Simulation summary

Compound & Space group & Method & Remark & Energy of mixing from In2BiS4 and In2BiSe4 in the Imma structure [meV/atom] \\
\hline
In$_2$BiSe$_3$S & C2/m, #12 & LDA & doubtful: it includes the strain energy of another functional's geometry & 4.352 \\